DFT results

Within GGA-PBEsol, tetragonal Ba$_3$ZrTi$_2$O$_9$ (P4/mmm) (-1% (001) biaxial strain) is found to have a lattice strain perpendicular to the (001) planes of 0.630 %. Within PBE+D3(BJ), tetragonal ordered Mg$_{0.5}$Hg$_{0.5}$I$_2$ (P$\bar{4}$m2) (-0.75% (001) biaxial strain) is found to have a lattice strain perpendicular to the (001) planes of 0.994 %.